At the PBEsol ΔSCF on HSE06 geometries level, a Si atom (bonded to 1 O at 1.61 Å, 1 F at 1.62 Å and 2 Si at 2.30 to 2.31 Å; bonded to the added F; 2.6 Å into the Si from the interface) at a regular Si-Si bond with added 2 F (charge 0; 0.6 Å into the Si from the interface) in a stack of Si(001) with an overlayer of SiO2 (model 3) (remark: atoms' shifts narrowly missed their lab check; one small model of the interface; atoms move off their sites; the frozen core made Si's shifts 12% too large in test molecules) shows a Si 2p core-level shift relative to the mean binding energy inside defect-free Si of 1.57 eV, a silicon 2p chemical shift excluding final-state screening, referred to the average photoemission line inside the Si without the defect of 0.85 eV and a final-state contribution to the Si 2p core-level shift relative to the mean line inside defect-free Si of 0.72 eV.